Calculated properties

Calculations on cubic Pd2NbIn intermetallic (space group Fm-3m) with DFT (r2SCAN) yield a formation energy of -0.36 eV/atom.

Calculations on cubic NaYS2 (sodium yttrium sulfide) (space group Fd-3m) with DFT (r2SCAN) yield a formation energy of -2.14 eV/atom.

Calculations on monoclinic LiAl2Se3Br (space group Cm) with DFT-PBEsol yield a formation energy of -1.01 eV/atom.

Calculations on SrSbTe2 (space group P4/mmm) with r²SCAN+rVV10 yield a formation energy of -0.94 eV/atom.

With DFT (r2SCAN), we obtain for C15 LaMg2 (space group Fd-3m) a formation energy of -0.15 eV/atom.

Calculations on orthorhombic CaY2Te3 (calcium yttrium telluride) (space group Immm) with DFT-PBEsol yield a formation energy of -1.46 eV/atom.

Calculations on trigonal Rb4Hg3Sn3F18 (rubidium mercury tin fluoride) (space group P-3) with r²SCAN+rVV10 yield a formation energy of -2.62 eV/atom.

Calculations on orthorhombic K6Cu2SnAs4 (potassium copper tin arsenide) (space group I222) with DFT (r2SCAN) yield a formation energy of -0.42 eV/atom.